First-principles data

When the reaction [C5H7O2]* + Ru(tmm)(CO)3 → [C5H7O2]Ru(tmm)(CO)2* + CO (Ru(tmm)(CO)3 = tricarbonyl(trimethylenemethane)ruthenium) at a full inhibitor layer of acetylacetone (enol) (bound by Hacac → C5H7O2* + ½ H2; 2.7 per nm²) on bare W(110) (1.48 nm² cell, gas at 10 Pa) is calculated with transition-state theory on r²SCAN+rVV10 (remark: not checked against measurements; with estimated vibrations), the E_a for desorption of the gaseous product (Arrhenius, 250 °C) is 2.06 eV, the log10(ν_des / s⁻¹) of the gaseous product at 250 °C is 17.2 and the log10(k_des/s⁻¹) of the gaseous product at 250 °C is -2.6.

We ran RPBE//rev-vdW-DF2 on the reaction Rh(acac)3* + H* → Rh(acac)2* + Hacac* on Rh(111) precovered with 7.6 H per nm² (1.57 nm² cell, Hacac: acetylacetone (enol), acac: acetylacetonate) (remark: the barrier may be too high, as the path starts above the reactants' lowest state; DFT didn't follow the whole path; the clean surface's cell may differ in width; the clean surface's value is doubtful) and found that its transition-state energy relative to that on the clean surface, both referenced to the gas phase is 0.50 eV.

When a 4-atom Cu cluster on bare cubic TaN(100), distorted (lowest form found, unreacted with the surface) is calculated with DFT-PBEsol (remark: the same calculation in r2SCAN+rVV10 missed its lab check; a soft, vacancy-free slab, unlike the real crystal), the binding energy per atom relative to isolated adatoms (positive = bound) is 0.73 eV, the detachment energy of one atom to an isolated adatom is 1.04 eV, the formation energy per atom relative to the bulk metal is 0.95 eV, the per-atom atomisation energy of the adsorbed cluster into gas-phase atoms, leaving the clean slab is 3.12 eV and the fragmentation energy into adsorbed clusters of 2 and 2 atoms is 1.02 eV.

When the gas-phase reaction AuCl(OH2) → AuCl + H2O is calculated with a collision-limit estimate on PBE0-D3(BJ) (remark: not checked against measurements), the maximum possible log10 k∞ at 200 °C, k∞ in s⁻¹ is 4.6, the maximum possible log10 k∞ at 300 °C, k∞ in s⁻¹ is 6.7 and the maximum possible log10 k∞ at 400 °C, k∞ in s⁻¹ is 8.1.

We ran ωB97M-V//ωB97X-D3(BJ) on gaseous BCl2(NEtMe) (name: dichloro(ethylmethylamino)borane) (remark: the ion is at best metastable) and found that its B 2p weight in the excess-electron MO of the relaxed anion is 38 %, its B 2s weight in the excess-electron MO of the relaxed anion is 17 %, its Cl 3p weight in the excess-electron MO of the relaxed anion is 14 %, its N 2p weight in the excess-electron MO of the relaxed anion is 11 %, its excess-electron orbital weight outside the occupied free-atom shells (relaxed anion) is 16 % and its RMS orbital radius of the additional electron in the relaxed negative ion is 2.1 Å.

We ran rev-vdW-DF2 on (CH3)3CNH adsorbate on TaSi2(10-12), Si-terminated and found that its Bader net charge Q_ads is -0.72 e, its adsorbate-induced work function change, one adsorbate per 1.53 nm² is -0.62 eV and its maximum harmonic vibrational wavenumber of the adsorbate is 3225 cm⁻¹.

When V(C)-As(C) in diamond (C) (lowest-energy structure taken separately for each charge) is calculated with hybrid DFT (HSE06), the E_f(strained) − E_f(unstrained) for q = +1 at E_F = E_VBM, hydrostatic ΔV/V_0 = -1.5% is 231 meV, the E_f(strained) − E_f(unstrained) for q = +1 at E_F = E_VBM, hydrostatic ΔV/V_0 = +1.5% is -231 meV, the change in defect formation energy at -2% biaxial strain in the (001) plane, most favorable orientation, charge state +1, Fermi level at the VBM is 650 meV, the change in defect formation energy at +2% biaxial strain in the (001) plane, most favorable orientation, charge state +1, Fermi level at the VBM is -322 meV, the ΔE_form (-1% strain, uniaxial stress ∥ [110], q = +1, E_F at VBM, most stable orientation) is 30 meV and the ΔE_form (+1% strain, uniaxial stress ∥ [110], q = +1, E_F at VBM, most stable orientation) is -227 meV.

We ran optB88-vdW on rev-vdW-DF2 geometries on an ordered monolayer of the alkyne C20H38 (R-C≡CH → RCC* + ½ H2, R = octadecyl) on bare Mo(110) (4.77 molecules per nm², 1 per cell) (remark: not checked against measurements; noisy by about 0.05 eV) and found that its bare-substrate work function is 4.85 eV.

When the reaction Al(acac)Cl* → AlCl* + acac* on Al-terminated RuAl(100) (acac: acetylacetonate) is calculated with rev-vdW-DF2 (remark: this method puts whole depositions too far uphill), the Δ_rE for separately adsorbed species is 1.66 eV.

When an H atom (neighbours Ga at 1.62 Å (which has 3 O), Zn at 1.84 Å (4 O); nearest O at 2.70 and 2.71 Å) at an O vacancy holding one H (charge -1; as H on metal; the missing O was bonded to 1 In, 1 Ga and 1 Zn; nearest metals Ga at 1.8 Å, Zn at 1.9 Å, In at 2.6 Å, Ga at 2.8 Å and Ga at 3.4 Å) in reduced-density amorphous InGaZnO4 (ρ = 5.53 g cm⁻³) is calculated with DFT (r2SCAN) (remark: such values missed their lab check, which had only other elements; a learned potential made the glass; metals trap two of the electrons, and in HSE06 such forms are almost never as stable as charge +1), the C_Q(²H) is 0.067 MHz and the EFG asymmetry parameter η is 0.31.

When one NO molecule in carbon-doped oxide (SiCOH) with two CH3 for every three Si (amorphous Si27C18O45H54 model) (diffusion bottleneck in a single cell, its center 1.87 Å from the closest atom of the guest-free glass, closest contact d(O–H) = 2.32 Å) is calculated with r²SCAN on r²SCAN+rVV10 geometries (remark: not checked against measurements; the glass is a bond-switching model; the search can miss sites where the gas takes an electron or reacts), the E_a for permeation (highest transition state on the easiest route through the glass vs. the free gas) is 0.53 eV and the diffusion barrier (highest point on the lowest-barrier path through the glass, relative to the lowest-energy site) is 0.59 eV.

When a Zn atom (bonded to 4 O; 3.29 Å from the defect) at interstitial H (charge +1; as a hydroxyl; nearest metals Ga at 2.4 Å, Zn at 2.6 Å, Zn at 2.8 Å, Ga at 2.8 Å and In at 3.0 Å) in amorphous 1:1:2 indium-gallium-zinc oxide is calculated with DFT (r2SCAN) (remark: such values missed their lab check; a learned potential made the glass), the ⁶⁷Zn quadrupolar coupling constant C_Q is 25.9 MHz and the EFG asymmetry parameter η is 0.83.

When the reaction Mo((CH3)3CN)(NH2)* → Mo((CH3)3CNH)(NH)* on Mo/N-terminated β-Mo2N(001) is calculated with r²SCAN+rVV10//rev-vdW-DF2 (remark: this method puts whole depositions too far uphill; the program warned about an electronic state), the Δ_rE for separately adsorbed species is 0.45 eV.

When an Ir(i) center in monoclinic HfO2 (P21/c, #14) (lowest-energy structure taken separately for each charge) is calculated with hybrid DFT (HSE06) (remark: the supercell may bias an open shell's anisotropy; not checked against measurements), the lowest principal elastic dipole moment at charge +2 and E_F = E_v (positive sign: defect expands the lattice) is 5.2 eV, the elastic dipole tensor, middle principal component, q = +2, E_F at VBM, positive if the defect expands the lattice is 15.0 eV and the largest eigenvalue of the defect force-dipole tensor at charge +2, with the Fermi level at the valence band edge (positive when the defect expands the lattice) is 19.9 eV.

When a V_O defect in the Pt(111)–m-HfO2(010)–Pt(111) sandwich (site coordinated to 2 Hf and 1 Pt, 2.1 Å from the electrode's surface plane at interface 1, 9.4×10¹³ cm⁻²) is calculated with hybrid DFT (HSE06) (remark: one site in one model; run without spin), the Bader electrons gained by the electrode from the defect is 0.91.

We ran rev-vdW-DF2 on the reaction Ru(acac)3* → Ru(CH3C(O)CHC(CH2)O)(acac)2* + H* on Ru(0001) (acac: acetylacetonate) (remark: this method missed its lab check; an adsorbed state has a lower form, perhaps behind a barrier) and found that its E_TS − E_IS, with the adsorbed reactant as initial state is 0.09 eV.

We ran DFT (r2SCAN) on a Ga atom (bonded to 5 O; 3.85 Å from the defect) at an O vacancy holding one H (charge -1; as H on metal; the missing O was bonded to 1 In and 3 Ga; nearest metals Ga at 1.5 Å, Ga at 2.1 Å, Ga at 2.1 Å, In at 2.3 Å and In at 3.5 Å) in amorphous indium-gallium oxide (1:5 In:Ga) (remark: such values missed their lab check; a learned potential made the glass; metals trap two of the electrons, and in HSE06 such forms are almost never as stable as charge +1; the sign means little, as η is near 1) and found that its ⁷¹Ga quadrupole coupling constant (C_Q) is -12.7 MHz and its EFG asymmetry parameter η is 0.99.

When MoO2Cl2 adsorbed on a full inhibitor layer of 3-hexyne (bound by hexyne → C6H9* + H*; 2.6 per nm²), less one molecule per cell, on bare C54-TiSi2(001) (1.57 nm² cell) is calculated with r²SCAN+rVV10 (remark: the slab has a lower form), the minimum interatomic distance between Cl of the adsorbed molecule and Ti of the substrate surface is 2.38 Å, the minimum interatomic distance between Mo of the adsorbed molecule and Si of the substrate surface is 2.46 Å, the minimum interatomic distance between O of the adsorbed molecule and Si of the substrate surface is 1.70 Å, the h(Mo) of the precursor above the uppermost heavy atom of the unperturbed layer is -1.5 Å and the Bader charge of the adsorbate is -2.03 e.

We ran r²SCAN on HSE06 geometries on V(N)-Al(Si) in β-Si3N4 (P63/m, #176) (charge -1, spin 1/2, on the N site with 3 Si at a mean 1.73 Å, about Cs symmetry, nucleus: N with 2 Si at 1.70 Å and 1 Al at 1.89 Å, 2.98 Å from the atom with the most spin) (remark: in a test radical the isotropic part was over 25% off the all-electron value) and found that its isotropic part of the nitrogen-14 hyperfine tensor is 11.9 MHz and its ¹⁴N anisotropic hyperfine constant b (A∥ = a + 2b) is 1.30 MHz.

We ran ωB97M-V//ωB97X-D3(BJ) on the gas-phase dissociative electron attachment e⁻ + NiF(acac) → Ni(acac) + F⁻ (acac: acetylacetonato) (remark: not checked against measurements) and found that its thermochemical reaction threshold ΔE(0 K) is 1.30 eV.

We ran r²SCAN-D4//ωB97X-D3(BJ) on the reactant-side complex (gas-phase ligand exchange, AlH(CH3)2 + SiH2I2 → Al(CH3)2I + SiH3I) (S = 0) (remark: not checked against measurements) and found that its ΔH_298 with respect to the isolated reactants is -30.7 kJ/mol.

We ran rev-vdW-DF2 on Ni(PF3)4 adsorbed on Ni/Si-terminated NiSi(111) (remark: this method missed its lab check on binding energies) and found that its free energy of adsorption with harmonic vibrational contributions at 200 °C and 10 Pa is 0.84 eV, its free energy of adsorption with harmonic vibrational contributions at 300 °C and 10 Pa is 1.11 eV and its free energy of adsorption with harmonic vibrational contributions at 400 °C and 10 Pa is 1.38 eV.

We ran PBEsol ΔSCF on r²SCAN geometries on V(N)-B(Ga) in GaN (charge +1, atom: N with 1 B at 1.53 Å and 3 Ga at 2.03 to 2.04 Å, 1.5 Å from the defect) (remark: such values missed their lab check) and found that its N 1s XPS chemical shift relative to the defect-free host is 0.85 eV.

When gaseous Ni(O2CH) (name: (formato)nickel) is calculated with r²SCAN-D4//ωB97X-D3(BJ) (remark: not checked against measurements; the double hybrid and the other functionals disagree), the vertical electron affinity (VEA) is 1.08 eV.

When an ordered monolayer of the carboxylic acid C19H38O2 (R-COOH → RCOO* + ½ H2, R = octadecyl) on clean Au(111) (molecules packed at 5.49 per nm², 2 to a cell) is calculated with r²SCAN+rVV10 on rev-vdW-DF2 geometries (remark: this kind of calculation missed its lab check; such changes were mostly too negative; without the herringbone reconstruction), the Φ_coated − Φ_uncoated is -0.86 eV.

We ran DFT (r2SCAN) on Zn(In)-N(O) in c-In2O3 (charge +1, C1 symmetry, local vibrational mode: the only one, mainly a stretch of O-N) and found that its KE(defect N)/KE(mode) is 0.55, its fraction of the mode's kinetic energy on one O atom 1.39 Å from the defect N atom is 0.45 and its angular deviation from ⟨110⟩ of the motion of the nitrogen atom in the defect is 6 °.

When gaseous SiMe2(NMe2) (name: (dimethylamido)dimethylsilicon) is calculated with binary-encounter-Bethe (BEB) theory on Hartree-Fock orbitals with an ωB97M-V threshold (remark: not checked against measurements), the maximum total electron-impact ionization cross section is 17.1 Å² and the electron ionization (EI) cross-section peak energy is 71 eV.

When the reaction RhCp(CO)2(g) + 2 Al(CH3)3(g) → RhAl(s) + AlCp(g) + 2/3 CH2CHCCH(g) + 2 CO(g) + H2(g) + 10/3 CH4(g) is calculated with ωB97M(2) with measured sublimation enthalpies and rev-vdW-DF2's formation energy of the solid (remark: the same calculation in ωB97M-V missed its lab check), the ΔH_rxn(298 K) is 0.25 eV.

We ran rev-vdW-DF2 on the reaction 3 Al(CH3)3(g) + TiI4(g) → Al3Ti(s) + 5/2 C2H6(g) + 4 CH3I(g) (remark: this method missed its lab check, putting depositions too far uphill) and found that its reaction energy without zero-point or thermal corrections is 1.27 eV, its ΔG_rxn (200 °C, each gas at 1 bar) is 0.95 eV, its ΔG_rxn (300 °C, each gas at 1 bar) is 0.84 eV and its ΔG_rxn (400 °C, each gas at 1 bar) is 0.74 eV.

We ran PBE0-D3(BJ)/SMD//B3LYP-D4 on the H3O⁺-assisted aqueous reaction of HF with the low-k SiOCH model cluster Si(OSiH3)3-CH3 that breaks the Si–C bond (associative route in 1 M pre-associated etchant with 3 extra explicit solvent waters) (remark: this method missed its lab check) and found that its ΔG‡ at 25 °C (maximum rise in G from the reactants or any prior minimum) is 176.6 kJ/mol and its log10 of the pseudo-first-order Eyring rate constant per bond in s⁻¹ at 25 °C and 1 mol/L preassociated etchant is -18.2.

We ran r²SCAN+rVV10 on the removal of one surface atom as Ge(g) on originally adsorbate-free Ge(100) with buckled dimer rows in p(2×2) order, with 9.4 O nm⁻² added by adsorption (lateral cell area of 1.28 nm²) (remark: not checked against measurements; a rebuilt layer, which a real surface needn't reach; an upper bound) and found that its energy required for removal at the least strongly held site found, any ligands being taken from the surface is 4.92 eV.

When the etch step (*O)2SiF2 + F(g) → (*O)SiF3 + *O• (F• breaking the Si-O back bond, from the Si side; once the site has reacted with 1 HF) on (101) surface of α-cristobalite SiO2 with 4.9 F/nm² (lateral cell area of 1.63 nm²) is calculated with r²SCAN+rVV10, the new Si–F bond length in the product is 1.57 Å.